r²SCAN gives tetragonal scandium orthoniobate (P-4m2, #115) an orientationally averaged effective hole mass (harmonic average) of 1.300 m_0.

GGA-PBE predicts that monoclinic NbTaLi₂O₆ (C2, #5) has an orientationally averaged effective hole mass (harmonic average) of 1.557 m_0.

vdW-DF-C09 predicts that monoclinic AlIn₃P₂As₂ (Cm, #8) (+2% biaxial strain parallel to (001)) has an orientationally averaged effective hole mass (harmonic average) of 0.108 m_0.

r²SCAN predicts that rock-salt RbBr (Fm-3m) (+3% biaxial strain in the (110) plane, other dimensions held) has an orientationally averaged effective hole mass (harmonic average) of 1.811 m_0.

GGA-PBEsol gives Pb2ZrSnO6 (P4mm) an orientationally averaged effective hole mass (harmonic average) of 0.995 m_0.

GGA-PBE gives wurtzite cadmium(II) telluride (+1% biaxial strain parallel to (0001)) an orientationally averaged effective hole mass (harmonic average) of 0.144 m_0, an E_strain of 1.152 meV per atom and an average in-plane normal stress (+ tensile, − compressive) of 0.648 GPa. Experiment gives unstrained CdTe (zincblende, F-43m) a hole mass of 0.66 m_e (77 K).

WC predicts that tetragonal manganese(II) chromite (I4₁md, #109) (remark: doubtful) has an orientationally averaged effective hole mass (harmonic average) of 3.602 m_0.

LDA gives strontium acetylide-II (C2/c, #15) (-3% uniaxial deformation along [001], cell otherwise fixed) an orientationally averaged effective hole mass (harmonic average) of 2.940 m_0.

r2SCAN+D3(BJ) gives trigonal Al₂PAs (P3m1, #156) (+2% [0001] uniaxial strain) an orientationally averaged effective hole mass (harmonic average) of 0.385 m_0.

LDA gives rhombohedral AlGa₂BN₄ (R3m, #160) an orientationally averaged effective hole mass (harmonic average) of 0.560 m_0.

PBE+D3 gives Ga2AlAs3 (Imm2) (+1.6% uniaxial strain along [010]) an orientationally averaged effective hole mass (harmonic average) of 0.110 m_0, an E_strain of 1.947 meV per atom and a uniaxial stress (+ tensile, − compressive) of 1.659 GPa.

r2SCAN+rVV10 predicts that tetragonal SnSrO₂ (P4mm, #99) (remark: doubtful) has an orientationally averaged effective hole mass (harmonic average) of 0.571 m_0.

LDA gives rhombohedral Sn₄S₇Se (R3m, #160) (-2.4% biaxial (10-10) strain at constant perpendicular cell length) (remark: doubtful) an orientationally averaged effective hole mass (harmonic average) of 0.673 m_0.

SCAN gives orthorhombic AlAgLi₂N₂ (Pmn2₁, #31) (pressurized to 12 GPa) an orientationally averaged effective hole mass (harmonic average) of 1.524 m_0.

GGA-PBEsol predicts that CdZnCl4 (I-4) (-1.5% biaxial strain in the (100) plane) has an orientationally averaged effective hole mass (harmonic average) of 1.139 m_0.

LDA gives rutile germanium(IV) oxide (P4₂/mnm, #136) (under +1.5% shear between [110] and [001]) an orientationally averaged effective hole mass (harmonic average) of 1.298 m_0, an E_strain of 1.001 meV per atom and a shearing stress of 2.354 GPa.

GGA-PBE gives tetragonal Ag₂ClF (P4/mmm, #123) an orientationally averaged effective hole mass (harmonic average) of 0.684 m_0, a shear modulus (VRH average) of 5.88 GPa, a polycrystalline Young's modulus (Hill) of 16.95 GPa, an elastic modulus C11 of 51.02 GPa and an elastic modulus C12 of 41.84 GPa.

GGA-PBE predicts that monoclinic Al₆ZnSiN₈ (Pm, #6) has an orientationally averaged effective hole mass (harmonic average) of 1.230 m_0, a shear modulus (VRH average) of 117.7 GPa and a polycrystalline Young's modulus (Hill) of 293.0 GPa.

r²SCAN gives InAl3O6 (R3) an orientationally averaged effective hole mass (harmonic average) of 2.118 m_0.

RPBE gives trigonal InScYN₃ (P3m1, #156) (remark: doubtful) an orientationally averaged effective hole mass (harmonic average) of 0.434 m_0.

r2SCAN+D3(BJ) gives InSc3N4 (P-6m2) an orientationally averaged effective hole mass (harmonic average) of 0.340 m_0.

rev-vdW-DF2 predicts that a freestanding sheet of Ge₂SeTe has an orientationally averaged effective hole mass (harmonic average) of 0.117 m_0.

LDA predicts that SbB2N3 (C2/m) (remark: doubtful) has an orientationally averaged effective hole mass (harmonic average) of 1.044 m_0.

GGA-PBE predicts that orthorhombic caesium peroxide (Immm, #71) (cell parameters taken from RbO) has an orientationally averaged effective hole mass (harmonic average) of 1.302 m_0.

LDA gives monoclinic NbTaO₅ (Pm, #6) (+2% uniaxial deformation along [001], cell otherwise fixed) (remark: doubtful) an orientationally averaged effective hole mass (harmonic average) of 2.027 m_0.

PBE+D3 gives monoclinic BiSb₃Se₄Te₂ (Pm, #6) (-1.5% biaxial strain parallel to (001)) an orientationally averaged effective hole mass (harmonic average) of 0.164 m_0, an E_strain of 3.291 meV per atom and an average in-plane normal stress (+ tensile, − compressive) of -1.182 GPa.

GGA-PBE gives tetragonal BST 50/50 (P4/mmm, #123) (-1.5% biaxial strain parallel to (001)) (remark: doubtful) an orientationally averaged effective hole mass (harmonic average) of 1.186 m_0.

GGA-PBEsol gives monoclinic SnZrO₄ (C2, #5) (+1% biaxial strain parallel to (001)) (remark: doubtful) an orientationally averaged effective hole mass (harmonic average) of 3.301 m_0.

rev-vdW-DF2 gives AlBN2 (Pmm2) (remark: doubtful) an orientationally averaged effective hole mass (harmonic average) of 1.090 m_0.

r²SCAN predicts that Cu2InAlO4 (C2/m) (remark: doubtful) has an orientationally averaged effective hole mass (harmonic average) of 3.196 m_0.

BLYP predicts that monoclinic GeSiO₄ (Cc, #9) (remark: doubtful) has an orientationally averaged effective hole mass (harmonic average) of 7.491 m_0.

LAK predicts that tetragonal Pb₂RbCsBr₆ (P4/mmm, #123) has an orientationally averaged effective hole mass (harmonic average) of 0.215 m_0.